- Ca2Sn3O8 [No. 12]: a fit to the RPA's screening (on r²SCAN's bands) inverse range of the screening 1.39 Å⁻¹
- zincblende zinc monoselenide [No. 216]: a fit to the RPA's screening (on r²SCAN's bands) inverse range of the screening 1.22 Å⁻¹
- Ti8O13 [No. 148]: a fit to the RPA's screening (on r²SCAN's bands) inverse range of the screening 1.32 Å⁻¹
- Cu2CdSiSeS3 [No. 8]: a fit to the RPA's screening (on r²SCAN's bands) inverse range of the screening 1.28 Å⁻¹